Relaxed structures from a DFT study of these cases:
- a 2-atom Zn cluster on bare β-Mo2N(001)
- a single Zn adatom on bare β-Mo2N(001)
- a 3-atom Zn cluster on bare β-Mo2N(001)
- a 4-atom Zn cluster on bare β-Mo2N(001)
- a 5-atom Zn cluster on bare β-Mo2N(001)
- a 6-atom Zn cluster on bare β-Mo2N(001)

They can include metastable forms and reference structures, such as a clean host or a free molecule. Learned potentials proposed many of the starting structures, and made any amorphous part.

A slab (Mo64N32Zn4, net moment 0.2 μB), relaxed in r2SCAN+rVV10 with the first 48 atoms held:
100
Lattice="12.0144 0 0 0 12.0144 0 0 0 24.9" pbc="T T F"
Mo 3.004 0 2
Mo 9.011 0 2
Mo 0 3.004 2
Mo 6.007 3.004 2
Mo 3.004 6.007 2
Mo 9.011 6.007 2
Mo 0 9.011 2
Mo 6.007 9.011 2
N 4.505 1.502 2.11
N 10.513 1.502 2.11
N 1.502 4.505 2.11
N 7.509 4.505 2.11
N 4.505 7.509 2.11
N 10.513 7.509 2.11
N 1.502 10.513 2.11
N 7.509 10.513 2.11
Mo 0 0 2.221
Mo 6.007 0 2.221
Mo 3.004 3.004 2.221
Mo 9.011 3.004 2.221
Mo 0 6.007 2.221
Mo 6.007 6.007 2.221
Mo 3.004 9.011 2.221
Mo 9.011 9.011 2.221
Mo 1.502 1.502 3.975
Mo 7.509 1.502 3.975
Mo 4.505 4.505 3.975
Mo 10.513 4.505 3.975
Mo 1.502 7.509 3.975
Mo 7.509 7.509 3.975
Mo 4.505 10.513 3.975
Mo 10.513 10.513 3.975
N 3.004 0 4.085
N 9.011 0 4.085
N 0 3.004 4.085
N 6.007 3.004 4.085
N 3.004 6.007 4.085
N 9.011 6.007 4.085
N 0 9.011 4.085
N 6.007 9.011 4.085
Mo 4.505 1.502 4.196
Mo 10.513 1.502 4.196
Mo 1.502 4.505 4.196
Mo 7.509 4.505 4.196
Mo 4.505 7.509 4.196
Mo 10.513 7.509 4.196
Mo 1.502 10.513 4.196
Mo 7.509 10.513 4.196
Mo 2.997 9.012 5.914
N 1.498 1.502 6.08
N 7.506 1.488 6.073
Mo 3 3.005 6.134
N 4.503 4.504 6.072
N 10.52 4.506 6.074
N 1.506 7.508 6.074
N 7.508 7.503 6.076
N 4.497 10.506 6.062
N 10.507 10.52 6.063
Mo 12.007 0.031 6.174
Mo 9.017 2.992 6.166
Mo 0.025 6.022 6.201
Mo 6.039 5.969 6.151
Mo 8.995 9.004 6.166
Mo 5.994 11.999 6.181
Mo 3.035 0.031 6.291
Mo 9.031 0.011 6.301
Mo 6.013 3.006 6.287
Mo 11.999 2.996 6.298
Mo 2.949 5.96 6.297
Mo 9.014 5.999 6.289
Mo 11.988 9.001 6.276
Mo 6.053 9.055 6.283
N 2.999 9.01 7.916
Mo 4.448 1.482 8.038
Mo 10.502 1.506 7.972
Mo 1.556 4.547 8.045
Mo 7.525 4.484 7.96
Mo 4.508 7.52 7.966
Mo 10.491 7.51 7.961
Mo 1.514 10.476 7.979
Mo 7.493 10.461 8.037
Mo 10.542 10.497 8.043
Mo 1.51 1.435 8.095
Mo 7.521 1.547 8.052
Mo 4.483 4.548 8.086
Mo 10.493 4.503 8.055
Mo 1.387 7.468 8.102
Mo 7.481 7.556 8.09
Mo 4.613 10.608 8.098
N 2.99 3.008 8.233
N 11.951 0.01 8.332
N 6.1 0.077 8.319
N 6.09 5.938 8.266
N 9.052 9.005 8.317
N 9.034 3.003 8.386
N 11.928 5.982 8.375
Zn 3.05 6.181 9.697
Zn 5.862 8.964 9.713
Zn 2.981 11.854 9.716
Zn 3.065 9.017 10.012

A slab (Mo64N32Zn4), relaxed in RPBE with the first 48 atoms held:
100
Lattice="12.0144 0 0 0 12.0144 0 0 0 24.9" pbc="T T F"
Mo 3.004 0 2
Mo 9.011 0 2
Mo 0 3.004 2
Mo 6.007 3.004 2
Mo 3.004 6.007 2
Mo 9.011 6.007 2
Mo 0 9.011 2
Mo 6.007 9.011 2
N 4.505 1.502 2.11
N 10.513 1.502 2.11
N 1.502 4.505 2.11
N 7.509 4.505 2.11
N 4.505 7.509 2.11
N 10.513 7.509 2.11
N 1.502 10.513 2.11
N 7.509 10.513 2.11
Mo 0 0 2.221
Mo 6.007 0 2.221
Mo 3.004 3.004 2.221
Mo 9.011 3.004 2.221
Mo 0 6.007 2.221
Mo 6.007 6.007 2.221
Mo 3.004 9.011 2.221
Mo 9.011 9.011 2.221
Mo 1.502 1.502 3.975
Mo 7.509 1.502 3.975
Mo 4.505 4.505 3.975
Mo 10.513 4.505 3.975
Mo 1.502 7.509 3.975
Mo 7.509 7.509 3.975
Mo 4.505 10.513 3.975
Mo 10.513 10.513 3.975
N 3.004 0 4.085
N 9.011 0 4.085
N 0 3.004 4.085
N 6.007 3.004 4.085
N 3.004 6.007 4.085
N 9.011 6.007 4.085
N 0 9.011 4.085
N 6.007 9.011 4.085
Mo 4.505 1.502 4.196
Mo 10.513 1.502 4.196
Mo 1.502 4.505 4.196
Mo 7.509 4.505 4.196
Mo 4.505 7.509 4.196
Mo 10.513 7.509 4.196
Mo 1.502 10.513 4.196
Mo 7.509 10.513 4.196
N 1.502 1.502 6.131
N 7.506 1.494 6.125
N 4.503 4.507 6.123
N 10.517 4.509 6.127
N 1.5 7.504 6.109
N 7.505 7.507 6.13
Mo 2.997 9.016 6.056
N 4.504 10.517 6.099
N 10.509 10.518 6.115
Mo 0.003 0.021 6.245
Mo 3.002 3.005 6.229
Mo 9.014 2.996 6.239
Mo 6.025 5.984 6.236
Mo 8.995 9.002 6.244
Mo 3.023 0.02 6.346
Mo 6.012 3.007 6.342
Mo 12.005 3.001 6.348
Mo 0.025 6.021 6.268
Mo 2.976 5.984 6.349
Mo 9.017 6.005 6.346
Mo 6.03 9.033 6.337
Mo 12 9.009 6.331
Mo 5.993 11.998 6.256
Mo 9.021 0.006 6.351
Mo 4.467 1.481 8.129
Mo 7.523 1.539 8.127
Mo 10.505 1.505 8.065
Mo 1.535 4.542 8.13
Mo 7.519 4.486 8.059
Mo 10.493 4.495 8.132
Mo 4.514 7.511 8.084
Mo 10.495 7.507 8.057
N 2.996 9.014 8.083
Mo 1.495 10.503 8.092
Mo 7.495 10.476 8.121
Mo 10.525 10.503 8.118
Mo 1.516 1.458 8.171
Mo 4.477 4.532 8.165
Mo 1.421 7.475 8.168
Mo 7.491 7.554 8.169
Mo 4.577 10.572 8.169
N 11.953 0.014 8.444
N 6.08 0.057 8.42
N 2.991 3.008 8.364
N 6.077 5.945 8.389
N 9.052 9.006 8.434
N 9.027 3.001 8.498
N 11.942 5.99 8.469
Zn 3.042 6.154 9.912
Zn 5.875 8.968 9.926
Zn 2.994 11.887 9.923
Zn 2.888 9.027 10.279

A slab (Mo64N32Zn4, net moment 0.1 μB), relaxed in r2SCAN+rVV10 with the first 48 atoms held:
100
Lattice="12.0144 0 0 0 12.0144 0 0 0 24.9" pbc="T T F"
Mo 3.004 0 2
Mo 9.011 0 2
Mo 0 3.004 2
Mo 6.007 3.004 2
Mo 3.004 6.007 2
Mo 9.011 6.007 2
Mo 0 9.011 2
Mo 6.007 9.011 2
N 4.505 1.502 2.11
N 10.513 1.502 2.11
N 1.502 4.505 2.11
N 7.509 4.505 2.11
N 4.505 7.509 2.11
N 10.513 7.509 2.11
N 1.502 10.513 2.11
N 7.509 10.513 2.11
Mo 0 0 2.221
Mo 6.007 0 2.221
Mo 3.004 3.004 2.221
Mo 9.011 3.004 2.221
Mo 0 6.007 2.221
Mo 6.007 6.007 2.221
Mo 3.004 9.011 2.221
Mo 9.011 9.011 2.221
Mo 1.502 1.502 3.975
Mo 7.509 1.502 3.975
Mo 4.505 4.505 3.975
Mo 10.513 4.505 3.975
Mo 1.502 7.509 3.975
Mo 7.509 7.509 3.975
Mo 4.505 10.513 3.975
Mo 10.513 10.513 3.975
N 3.004 0 4.085
N 9.011 0 4.085
N 0 3.004 4.085
N 6.007 3.004 4.085
N 3.004 6.007 4.085
N 9.011 6.007 4.085
N 0 9.011 4.085
N 6.007 9.011 4.085
Mo 4.505 1.502 4.196
Mo 10.513 1.502 4.196
Mo 1.502 4.505 4.196
Mo 7.509 4.505 4.196
Mo 4.505 7.509 4.196
Mo 10.513 7.509 4.196
Mo 1.502 10.513 4.196
Mo 7.509 10.513 4.196
Mo 6.003 0.004 5.998
Mo 6.009 6.003 5.998
N 1.509 1.505 6.079
N 7.498 1.492 6.069
N 4.513 4.513 6.068
N 10.502 4.499 6.079
N 1.501 7.517 6.085
N 7.508 7.508 6.082
N 4.502 10.511 6.081
N 10.51 10.501 6.085
Mo 3.026 3.019 6.185
Mo 8.986 2.989 6.184
Mo 12.006 6.014 6.185
Mo 3.025 9.028 6.216
Mo 8.989 8.992 6.215
Mo 0.008 12.008 6.185
Mo 6.006 3.002 6.285
Mo 12.013 3.002 6.295
Mo 2.995 6.016 6.295
Mo 9.032 6.034 6.295
Mo 6.006 9.009 6.322
Mo 12.012 9.009 6.316
Mo 2.979 11.985 6.295
Mo 9.017 12.003 6.296
Mo 4.51 1.502 7.999
Mo 10.537 1.493 7.955
Mo 1.476 4.512 7.955
Mo 7.505 4.505 7.999
N 6.001 6.008 8.017
Mo 4.526 7.483 8
Mo 10.526 7.503 7.972
Mo 1.487 10.518 7.972
Mo 7.487 10.538 8
N 6.011 12.011 8.017
Mo 1.477 1.478 8.06
Mo 7.603 1.6 8.096
Mo 4.41 4.407 8.096
Mo 10.538 4.528 8.06
Mo 1.522 7.494 8.068
Mo 7.56 7.573 8.094
Mo 4.454 10.449 8.094
Mo 10.491 10.526 8.068
N 2.893 2.975 8.355
N 9.12 3.031 8.354
N 0.01 6.026 8.387
N 2.969 8.995 8.404
N 9.044 9.026 8.403
N 12.003 11.994 8.388
Zn 6.008 3.009 9.74
Zn 6.119 0.401 10.11
Zn 5.888 5.617 10.108
Zn 6.005 2.9 12.197

A slab (Mo64N32Zn5), relaxed in PBEsol with the first 48 atoms held:
101
Lattice="12.0144 0 0 0 12.0144 0 0 0 24.9" pbc="T T F"
Mo 3.004 0 2
Mo 9.011 0 2
Mo 0 3.004 2
Mo 6.007 3.004 2
Mo 3.004 6.007 2
Mo 9.011 6.007 2
Mo 0 9.011 2
Mo 6.007 9.011 2
N 4.505 1.502 2.11
N 10.513 1.502 2.11
N 1.502 4.505 2.11
N 7.509 4.505 2.11
N 4.505 7.509 2.11
N 10.513 7.509 2.11
N 1.502 10.513 2.11
N 7.509 10.513 2.11
Mo 0 0 2.221
Mo 6.007 0 2.221
Mo 3.004 3.004 2.221
Mo 9.011 3.004 2.221
Mo 0 6.007 2.221
Mo 6.007 6.007 2.221
Mo 3.004 9.011 2.221
Mo 9.011 9.011 2.221
Mo 1.502 1.502 3.975
Mo 7.509 1.502 3.975
Mo 4.505 4.505 3.975
Mo 10.513 4.505 3.975
Mo 1.502 7.509 3.975
Mo 7.509 7.509 3.975
Mo 4.505 10.513 3.975
Mo 10.513 10.513 3.975
N 3.004 0 4.085
N 9.011 0 4.085
N 0 3.004 4.085
N 6.007 3.004 4.085
N 3.004 6.007 4.085
N 9.011 6.007 4.085
N 0 9.011 4.085
N 6.007 9.011 4.085
Mo 4.505 1.502 4.196
Mo 10.513 1.502 4.196
Mo 1.502 4.505 4.196
Mo 7.509 4.505 4.196
Mo 4.505 7.509 4.196
Mo 10.513 7.509 4.196
Mo 1.502 10.513 4.196
Mo 7.509 10.513 4.196
Mo 9.035 2.979 5.934
Mo 5.983 6.031 5.934
N 1.509 1.5 6.062
N 7.51 1.494 6.055
N 4.498 4.506 6.056
N 10.52 4.505 6.055
N 1.494 7.511 6.062
N 7.508 7.516 6.055
N 4.503 10.52 6.062
N 10.514 10.505 6.062
Mo 6.013 0.02 6.184
Mo 5.951 2.947 6.25
Mo 3.023 3.009 6.184
Mo 11.995 6.001 6.184
Mo 9.067 6.064 6.25
Mo 2.998 9.016 6.157
Mo 9.005 8.991 6.184
Mo 0.006 12.009 6.158
Mo 0.009 3.011 6.265
Mo 2.995 6.001 6.265
Mo 0.015 9.025 6.278
Mo 6.014 9.02 6.265
Mo 2.99 12.001 6.278
Mo 9.004 12.006 6.265
Mo 7.509 4.505 7.825
N 9.03 2.985 7.927
N 5.989 6.026 7.927
Mo 1.469 1.498 8.031
Mo 4.543 1.54 8.019
Mo 10.498 1.516 7.96
Mo 1.502 4.505 7.956
Mo 1.534 7.513 8.031
Mo 4.52 7.494 7.96
Mo 10.475 7.471 8.018
Mo 1.502 10.512 7.956
Mo 4.502 10.48 8.03
Mo 7.509 10.512 7.956
Mo 10.517 10.546 8.031
Mo 7.447 1.469 8.074
Mo 4.472 4.443 8.074
Mo 10.546 4.568 8.074
Mo 7.571 7.542 8.074
N 2.948 2.982 8.327
N 0.056 6.029 8.327
N 2.989 9.025 8.323
N 9.032 9.067 8.326
N 0.015 12 8.324
N 5.986 11.959 8.326
Zn 6.171 3.167 9.714
Zn 8.847 5.844 9.714
Zn 8.98 3.035 10.041
Zn 6.038 5.977 10.041
Zn 7.509 4.506 11.518

A slab (Mo64N32Zn5), relaxed in PBEsol with the first 48 atoms held:
101
Lattice="12.0144 0 0 0 12.0144 0 0 0 24.9" pbc="T T F"
Mo 3.004 0 2
Mo 9.011 0 2
Mo 0 3.004 2
Mo 6.007 3.004 2
Mo 3.004 6.007 2
Mo 9.011 6.007 2
Mo 0 9.011 2
Mo 6.007 9.011 2
N 4.505 1.502 2.11
N 10.513 1.502 2.11
N 1.502 4.505 2.11
N 7.509 4.505 2.11
N 4.505 7.509 2.11
N 10.513 7.509 2.11
N 1.502 10.513 2.11
N 7.509 10.513 2.11
Mo 0 0 2.221
Mo 6.007 0 2.221
Mo 3.004 3.004 2.221
Mo 9.011 3.004 2.221
Mo 0 6.007 2.221
Mo 6.007 6.007 2.221
Mo 3.004 9.011 2.221
Mo 9.011 9.011 2.221
Mo 1.502 1.502 3.975
Mo 7.509 1.502 3.975
Mo 4.505 4.505 3.975
Mo 10.513 4.505 3.975
Mo 1.502 7.509 3.975
Mo 7.509 7.509 3.975
Mo 4.505 10.513 3.975
Mo 10.513 10.513 3.975
N 3.004 0 4.085
N 9.011 0 4.085
N 0 3.004 4.085
N 6.007 3.004 4.085
N 3.004 6.007 4.085
N 9.011 6.007 4.085
N 0 9.011 4.085
N 6.007 9.011 4.085
Mo 4.505 1.502 4.196
Mo 10.513 1.502 4.196
Mo 1.502 4.505 4.196
Mo 7.509 4.505 4.196
Mo 4.505 7.509 4.196
Mo 10.513 7.509 4.196
Mo 1.502 10.513 4.196
Mo 7.509 10.513 4.196
Mo 0 0 6.04
N 1.505 1.505 6.05
N 10.513 4.506 6.05
N 7.506 7.506 6.049
Mo 9.011 9.011 6.043
N 10.513 10.513 6.018
N 7.506 1.506 6.063
N 4.505 4.505 6.066
N 1.506 7.505 6.063
N 4.505 10.513 6.051
Mo 6.007 0.017 6.155
Mo 9.005 0.003 6.244
Mo 2.986 2.986 6.183
Mo 8.994 3.004 6.154
Mo 0.017 6.007 6.154
Mo 6.024 6.025 6.183
Mo 0.004 9.008 6.244
Mo 3.004 8.994 6.155
Mo 3.017 0.014 6.269
Mo 0.014 3.018 6.268
Mo 6 3.011 6.268
Mo 3.011 6 6.269
Mo 8.996 5.993 6.267
Mo 5.993 8.996 6.269
N 0.021 0.015 8.043
Mo 4.5 1.509 7.957
Mo 10.489 1.497 7.993
Mo 1.509 4.501 7.957
Mo 4.505 4.505 8.036
Mo 7.502 4.51 7.957
Mo 10.513 4.505 8.018
Mo 4.511 7.503 7.958
Mo 10.537 7.514 7.993
N 8.985 8.998 8.046
Mo 1.496 10.486 7.995
Mo 4.506 10.513 8.019
Mo 7.516 10.541 7.995
Mo 10.51 10.512 8.009
Mo 1.538 1.54 8.068
Mo 7.537 1.473 8.064
Mo 1.472 7.538 8.064
Mo 7.473 7.469 8.069
N 5.951 0.023 8.28
N 8.988 3.059 8.278
N 0.023 5.952 8.278
N 3.059 8.988 8.279
N 3.024 3.024 8.354
N 5.986 5.986 8.354
Zn 11.991 9.033 9.7
Zn 9.037 11.998 9.698
Zn 0.113 0.205 10.166
Zn 8.918 8.725 10.174
Zn 10.492 10.498 11.065

A slab (Mo64N32Zn5), relaxed in PBEsol with the first 48 atoms held:
101
Lattice="12.0144 0 0 0 12.0144 0 0 0 24.9" pbc="T T F"
Mo 3.004 0 2
Mo 9.011 0 2
Mo 0 3.004 2
Mo 6.007 3.004 2
Mo 3.004 6.007 2
Mo 9.011 6.007 2
Mo 0 9.011 2
Mo 6.007 9.011 2
N 4.505 1.502 2.11
N 10.513 1.502 2.11
N 1.502 4.505 2.11
N 7.509 4.505 2.11
N 4.505 7.509 2.11
N 10.513 7.509 2.11
N 1.502 10.513 2.11
N 7.509 10.513 2.11
Mo 0 0 2.221
Mo 6.007 0 2.221
Mo 3.004 3.004 2.221
Mo 9.011 3.004 2.221
Mo 0 6.007 2.221
Mo 6.007 6.007 2.221
Mo 3.004 9.011 2.221
Mo 9.011 9.011 2.221
Mo 1.502 1.502 3.975
Mo 7.509 1.502 3.975
Mo 4.505 4.505 3.975
Mo 10.513 4.505 3.975
Mo 1.502 7.509 3.975
Mo 7.509 7.509 3.975
Mo 4.505 10.513 3.975
Mo 10.513 10.513 3.975
N 3.004 0 4.085
N 9.011 0 4.085
N 0 3.004 4.085
N 6.007 3.004 4.085
N 3.004 6.007 4.085
N 9.011 6.007 4.085
N 0 9.011 4.085
N 6.007 9.011 4.085
Mo 4.505 1.502 4.196
Mo 10.513 1.502 4.196
Mo 1.502 4.505 4.196
Mo 7.509 4.505 4.196
Mo 4.505 7.509 4.196
Mo 10.513 7.509 4.196
Mo 1.502 10.513 4.196
Mo 7.509 10.513 4.196
Mo 3.004 9.011 5.922
N 1.503 7.51 6.047
N 4.504 10.511 6.047
Mo 11.987 0.027 6.144
N 1.497 1.503 6.056
N 7.505 1.498 6.054
Mo 3.004 3.004 6.13
Mo 9.011 3.004 6.144
N 4.51 4.505 6.056
N 10.516 4.509 6.054
Mo 6.035 5.98 6.144
N 7.51 7.505 6.056
Mo 9.011 9.011 6.13
N 10.512 10.517 6.056
Mo 3.033 0.034 6.248
Mo 0.014 6.022 6.166
Mo 2.974 5.973 6.248
Mo 6.041 9.04 6.248
Mo 11.98 8.981 6.248
Mo 5.993 12 6.166
Mo 9.018 0.011 6.257
Mo 6.018 3.01 6.257
Mo 12.004 2.997 6.257
Mo 9.004 5.997 6.257
Mo 10.495 1.519 7.943
Mo 7.527 4.488 7.943
N 3.004 9.011 7.91
Mo 4.459 1.483 8.006
Mo 7.527 1.52 8.019
Mo 1.548 4.524 8.006
Mo 10.494 4.487 8.019
Mo 4.495 7.519 7.962
Mo 10.531 7.555 8.006
Mo 1.512 10.502 7.962
Mo 7.491 10.466 8.006
Mo 1.523 1.465 8.051
Mo 4.484 4.543 8.051
Mo 1.41 7.417 8.072
Mo 7.472 7.531 8.051
Mo 10.55 10.491 8.051
Mo 4.597 10.604 8.072
N 3.004 3.004 8.224
N 9.011 9.011 8.223
N 6.075 0.068 8.288
N 11.948 0.066 8.251
N 9.011 3.004 8.339
N 6.073 5.941 8.251
N 11.946 5.939 8.288
Zn 3.038 6.137 9.672
Zn 0.13 9.045 9.672
Zn 5.877 8.977 9.672
Zn 2.97 11.884 9.672
Zn 3.003 9.011 10.002

A slab (Mo64N32Zn5), relaxed in PBEsol with the first 48 atoms held:
101
Lattice="12.0144 0 0 0 12.0144 0 0 0 24.9" pbc="T T F"
Mo 3.004 0 2
Mo 9.011 0 2
Mo 0 3.004 2
Mo 6.007 3.004 2
Mo 3.004 6.007 2
Mo 9.011 6.007 2
Mo 0 9.011 2
Mo 6.007 9.011 2
N 4.505 1.502 2.11
N 10.513 1.502 2.11
N 1.502 4.505 2.11
N 7.509 4.505 2.11
N 4.505 7.509 2.11
N 10.513 7.509 2.11
N 1.502 10.513 2.11
N 7.509 10.513 2.11
Mo 0 0 2.221
Mo 6.007 0 2.221
Mo 3.004 3.004 2.221
Mo 9.011 3.004 2.221
Mo 0 6.007 2.221
Mo 6.007 6.007 2.221
Mo 3.004 9.011 2.221
Mo 9.011 9.011 2.221
Mo 1.502 1.502 3.975
Mo 7.509 1.502 3.975
Mo 4.505 4.505 3.975
Mo 10.513 4.505 3.975
Mo 1.502 7.509 3.975
Mo 7.509 7.509 3.975
Mo 4.505 10.513 3.975
Mo 10.513 10.513 3.975
N 3.004 0 4.085
N 9.011 0 4.085
N 0 3.004 4.085
N 6.007 3.004 4.085
N 3.004 6.007 4.085
N 9.011 6.007 4.085
N 0 9.011 4.085
N 6.007 9.011 4.085
Mo 4.505 1.502 4.196
Mo 10.513 1.502 4.196
Mo 1.502 4.505 4.196
Mo 7.509 4.505 4.196
Mo 4.505 7.509 4.196
Mo 10.513 7.509 4.196
Mo 1.502 10.513 4.196
Mo 7.509 10.513 4.196
Mo 3.022 2.985 5.936
Mo 11.996 6.026 5.935
N 1.502 1.495 6.056
N 7.516 1.499 6.065
N 4.513 4.505 6.056
N 10.505 4.505 6.056
N 1.502 7.516 6.056
N 7.502 7.512 6.064
N 4.508 10.505 6.065
N 10.51 10.52 6.065
Mo 0.009 0.02 6.186
Mo 9.031 3.012 6.186
Mo 5.987 5.998 6.186
Mo 2.995 8.991 6.185
Mo 9.007 9.015 6.16
Mo 6.011 12.01 6.16
Mo 6.019 3.011 6.268
Mo 11.961 2.95 6.254
Mo 8.999 5.999 6.268
Mo 3.057 6.06 6.254
Mo 0.008 9.023 6.268
Mo 6.016 9.02 6.28
Mo 2.996 12.003 6.269
Mo 9.002 12.006 6.28
Mo 1.501 4.505 7.822
N 3.027 2.98 7.932
N 11.992 6.03 7.931
Mo 4.494 1.514 7.956
Mo 7.476 1.496 8.033
Mo 10.55 1.538 8.021
Mo 7.509 4.505 7.957
Mo 4.469 7.472 8.021
Mo 7.542 7.514 8.033
Mo 10.525 7.496 7.956
Mo 1.502 10.512 7.957
Mo 4.511 10.545 8.033
Mo 7.509 10.512 7.954
Mo 10.507 10.479 8.033
Mo 1.44 1.471 8.078
Mo 10.482 4.443 8.078
Mo 4.537 4.567 8.078
Mo 1.564 7.54 8.078
N 8.955 2.983 8.33
N 6.063 6.028 8.331
N 8.995 9.026 8.33
N 3.025 9.067 8.33
N 6.023 11.998 8.33
N 11.994 11.959 8.33
Zn 0.164 3.168 9.725
Zn 2.839 5.843 9.725
Zn 2.936 3.073 10.042
Zn 0.063 5.947 10.042
Zn 1.497 4.508 11.541

A slab (Mo64N32Zn5, net moment 0.3 μB), relaxed in r2SCAN+rVV10 with the first 48 atoms held:
101
Lattice="12.0144 0 0 0 12.0144 0 0 0 24.9" pbc="T T F"
Mo 3.004 0 2
Mo 9.011 0 2
Mo 0 3.004 2
Mo 6.007 3.004 2
Mo 3.004 6.007 2
Mo 9.011 6.007 2
Mo 0 9.011 2
Mo 6.007 9.011 2
N 4.505 1.502 2.11
N 10.513 1.502 2.11
N 1.502 4.505 2.11
N 7.509 4.505 2.11
N 4.505 7.509 2.11
N 10.513 7.509 2.11
N 1.502 10.513 2.11
N 7.509 10.513 2.11
Mo 0 0 2.221
Mo 6.007 0 2.221
Mo 3.004 3.004 2.221
Mo 9.011 3.004 2.221
Mo 0 6.007 2.221
Mo 6.007 6.007 2.221
Mo 3.004 9.011 2.221
Mo 9.011 9.011 2.221
Mo 1.502 1.502 3.975
Mo 7.509 1.502 3.975
Mo 4.505 4.505 3.975
Mo 10.513 4.505 3.975
Mo 1.502 7.509 3.975
Mo 7.509 7.509 3.975
Mo 4.505 10.513 3.975
Mo 10.513 10.513 3.975
N 3.004 0 4.085
N 9.011 0 4.085
N 0 3.004 4.085
N 6.007 3.004 4.085
N 3.004 6.007 4.085
N 9.011 6.007 4.085
N 0 9.011 4.085
N 6.007 9.011 4.085
Mo 4.505 1.502 4.196
Mo 10.513 1.502 4.196
Mo 1.502 4.505 4.196
Mo 7.509 4.505 4.196
Mo 4.505 7.509 4.196
Mo 10.513 7.509 4.196
Mo 1.502 10.513 4.196
Mo 7.509 10.513 4.196
Mo 3.003 9.01 5.898
N 1.495 1.5 6.07
N 7.501 1.494 6.069
Mo 3.003 3.003 6.12
N 4.509 4.505 6.071
N 10.519 4.511 6.069
N 1.508 7.515 6.069
N 7.507 7.502 6.07
Mo 9.01 9.01 6.12
N 4.497 10.504 6.07
N 10.512 10.516 6.071
Mo 11.979 0.034 6.163
Mo 9.011 3.004 6.157
Mo 0.018 6.025 6.186
Mo 6.041 5.972 6.163
Mo 5.989 11.996 6.186
Mo 3.049 0.05 6.283
Mo 9.019 0.013 6.288
Mo 6.02 3.011 6.288
Mo 12.001 2.995 6.288
Mo 2.958 5.956 6.282
Mo 9.003 5.994 6.288
Mo 11.963 8.964 6.283
Mo 6.056 9.056 6.282
N 3.003 9.01 7.904
Mo 4.443 1.483 8.035
Mo 7.53 1.522 8.047
Mo 10.491 1.524 7.963
Mo 1.565 4.524 8.035
Mo 7.531 4.483 7.963
Mo 10.493 4.485 8.046
Mo 4.484 7.53 7.979
Mo 10.532 7.572 8.035
Mo 7.491 10.45 8.035
Mo 1.523 10.491 7.979
Mo 1.519 1.441 8.082
Mo 4.489 4.564 8.082
Mo 1.388 7.394 8.109
Mo 7.449 7.526 8.082
Mo 10.572 10.496 8.082
Mo 4.621 10.627 8.109
N 3.004 3.003 8.224
N 9.011 9.011 8.224
N 6.094 0.086 8.333
N 11.942 0.072 8.294
N 6.08 5.935 8.293
N 11.928 5.921 8.332
N 9.011 3.004 8.389
Zn 3.045 6.157 9.717
Zn 5.857 8.969 9.716
Zn 0.15 9.052 9.716
Zn 2.962 11.864 9.716
Zn 3.005 9.012 10.007

A slab (Mo64N32Zn5), relaxed in RPBE with the first 48 atoms held:
101
Lattice="12.0144 0 0 0 12.0144 0 0 0 24.9" pbc="T T F"
Mo 3.004 0 2
Mo 9.011 0 2
Mo 0 3.004 2
Mo 6.007 3.004 2
Mo 3.004 6.007 2
Mo 9.011 6.007 2
Mo 0 9.011 2
Mo 6.007 9.011 2
N 4.505 1.502 2.11
N 10.513 1.502 2.11
N 1.502 4.505 2.11
N 7.509 4.505 2.11
N 4.505 7.509 2.11
N 10.513 7.509 2.11
N 1.502 10.513 2.11
N 7.509 10.513 2.11
Mo 0 0 2.221
Mo 6.007 0 2.221
Mo 3.004 3.004 2.221
Mo 9.011 3.004 2.221
Mo 0 6.007 2.221
Mo 6.007 6.007 2.221
Mo 3.004 9.011 2.221
Mo 9.011 9.011 2.221
Mo 1.502 1.502 3.975
Mo 7.509 1.502 3.975
Mo 4.505 4.505 3.975
Mo 10.513 4.505 3.975
Mo 1.502 7.509 3.975
Mo 7.509 7.509 3.975
Mo 4.505 10.513 3.975
Mo 10.513 10.513 3.975
N 3.004 0 4.085
N 9.011 0 4.085
N 0 3.004 4.085
N 6.007 3.004 4.085
N 3.004 6.007 4.085
N 9.011 6.007 4.085
N 0 9.011 4.085
N 6.007 9.011 4.085
Mo 4.505 1.502 4.196
Mo 10.513 1.502 4.196
Mo 1.502 4.505 4.196
Mo 7.509 4.505 4.196
Mo 4.505 7.509 4.196
Mo 10.513 7.509 4.196
Mo 1.502 10.513 4.196
Mo 7.509 10.513 4.196
Mo 3.003 9.011 6.036
N 1.499 1.5 6.119
N 7.504 1.496 6.122
N 4.509 4.507 6.119
N 10.518 4.511 6.122
N 1.502 7.509 6.103
N 7.508 7.506 6.119
N 4.506 10.513 6.103
N 10.514 10.516 6.119
Mo 11.994 0.021 6.237
Mo 3.004 3.004 6.22
Mo 9.011 3.004 6.233
Mo 6.028 5.987 6.237
Mo 9.011 9.011 6.22
Mo 3.029 0.03 6.333
Mo 9.014 0.007 6.342
Mo 6.014 3.006 6.342
Mo 12.008 3.001 6.342
Mo 0.018 6.026 6.26
Mo 2.978 5.977 6.333
Mo 9.008 6 6.342
Mo 6.037 9.037 6.333
Mo 11.985 8.985 6.333
Mo 5.989 11.996 6.261
Mo 4.464 1.481 8.126
Mo 7.533 1.525 8.124
Mo 10.498 1.517 8.057
Mo 1.543 4.526 8.126
Mo 7.524 4.49 8.057
Mo 10.489 4.482 8.124
Mo 4.502 7.512 8.087
Mo 10.534 7.55 8.125
N 3.004 9.011 8.062
Mo 1.505 10.509 8.088
Mo 7.489 10.471 8.125
Mo 1.531 1.464 8.158
Mo 4.477 4.543 8.158
Mo 1.423 7.43 8.177
Mo 7.471 7.538 8.158
Mo 10.551 10.484 8.158
Mo 4.585 10.592 8.177
N 6.076 0.068 8.431
N 11.95 0.064 8.399
N 3.004 3.004 8.359
N 6.072 5.943 8.399
N 11.946 5.939 8.431
N 9.011 9.011 8.359
N 9.011 3.004 8.502
Zn 3.037 6.13 9.921
Zn 0.123 9.045 9.921
Zn 5.885 8.977 9.92
Zn 2.97 11.892 9.921
Zn 3.004 9.011 10.272
